Computed values

[MACE-MPA-0 (machine-learned potential)] intermetallic MnCo5Ga4 (#123), (101) surface plane, film thickness 11.1 Å: surface formation energy = 2.25 J/m^2
[PBEsol] LaAuN (P4/nmm), (100) surface, 9.1 Å film: mean density of states in a window of roughly ±0.2 eV centred on E_F = 0.243 states/eV per atom
[HSE06] intermetallic Ni3AuPb6 (#12): mean density of states in a window of roughly ±0.4 eV centred on E_F = 0.392 states/eV per atom
[SevenNet-l3i5 (machine-learned potential)] scandium tin oxide (Sc3SnO) (#127) (remark: doubtful): Hill shear modulus = 52.93 GPa, Young's modulus (Voigt–Reuss–Hill average) = 129.0 GPa, single-crystal elastic constant C11 = 156.1 GPa, single-crystal elastic constant C12 = 36.61 GPa, single-crystal elastic constant C44 = 48.81 GPa, Poisson's ratio ν_H in the Hill approximation = 0.219
[r²SCAN] tantalum molybdenum chromium nitride (Ta2MoCrN4) (#187), Cr-site Sn, 1-in-4 replacement: mean density of states in a window of roughly ±0.4 eV centred on E_F = 0.389 states/eV per atom
[r²SCAN] intermetallic Sc4Rh2Ga (#166), (0001) surface plane, film thickness 7.3 Å: calculated electronic band gap = 0.00 eV
[MS0] BiTaO4 (P-1), Fe substituting for Ta (site 1 of 2), 1 in 4 (remark: doubtful: it includes the strain energy of another functional's geometry): energy of substitution = 7.04 eV
[PBEsol] intermetallic RhNi5In3Sn3 (#25), Sn-site Sb (next to 3 In, 4 Ni and 2 Rh), 1-in-6 replacement: energy of substitution = 0.25 eV
[HSE06] Cm3CdO4 (#221) (remark: not the ground state; doubtful): calculated electronic band gap = 0.00 eV
[LDA (VWN)] intermetallic TaPd (#123), (110) surface plane, film thickness 5.9 Å (remark: doubtful: it includes the strain energy of another functional's geometry): surface formation energy = 2.69 J/m^2
[PBEsol] BaAlP2O8 (P-3m1): formation energy from the elements = -2.60 eV atom⁻¹
[r²SCAN] cobalt gallium germanide (Co6Ga5Ge) (#65), (010) surface plane, film thickness 12.1 Å (remark: doubtful): surface formation energy = 1.51 J/m^2
[r²SCAN] MnAl (P4/mmm), Sc substituting for Mn, 1 in 16: mean density of states in a window of roughly ±0.4 eV centred on E_F = 0.537 states/eV per atom, spin polarisation in the vicinity of the Fermi level = -38.45 %, cell spin magnetic moment = 39.12 μB, maximum atom-resolved spin moment = 2.941 μB
[PBEsol] intermetallic Pd2Cu3Ga8 (#65): formation energy from the elements = -0.25 eV atom⁻¹
[rVV10] W4MoS7Se3 (#8), 2D form, 2 ML (remark: doubtful): E_vac − E_CBM = 4.34 eV
[r²SCAN] Cs2TeCl4Br2 (I4/mmm), (100) surface, 11.3 Å film: surface formation energy = 0.10 J/m^2